Simulation summary

HISS run on InGaZnO4 (IGZO) [#10], oxygen–gallium divacancy (VO–VGa), cation-ordered structure, O site coordinated by 2 Ga + 2 Zn, average distance 2.03 Å, total magnetic moment 1 μB for q = +2 and 2 μB for q = +1, metastable configuration for q = +1 (remark: one charge is never the lowest (negative U); such values missed their lab check) finished: reorganization energy in charge state +2, from the optimized geometry of charge state +1 = 1.61 eV, Huang–Rhys factor in charge state +2, starting from the geometry of charge state +1 = 64, 1D effective phonon energy ħΩ, charge +2, +2/+1 CCD = 23 meV, 1D effective phonon energy ħΩ, charge +1, +2/+1 CCD = 21 meV, photoluminescence linewidth at 0 K for recombination of a valence-band hole with the defect in charge state +1 = 0.53 eV
DD-r2SCAN run on monoclinic HfO2 [P21/c], As on O's site, on the O site with 4 Hf neighbours at a mean 2.20 Å, net spin 0 μB at charge +3 and 1 μB at charge +2, in a metastable form at charge +2 (remark: it has rearranged away from the named sites; one charge is never the lowest (negative U); such values missed their lab check) finished: reorganization energy in charge state +3, from the optimized geometry of charge state +2 = 2.06 eV, Huang–Rhys factor in charge state +3, starting from the geometry of charge state +2 = 50, 1D effective phonon energy ħΩ, charge +3, +3/+2 CCD = 38 meV, reorganization energy in charge state +2, from the optimized geometry of charge state +3 = 1.59 eV, Huang–Rhys factor in charge state +2, starting from the geometry of charge state +3 = 57, 1D effective phonon energy ħΩ, charge +2, +3/+2 CCD = 25 meV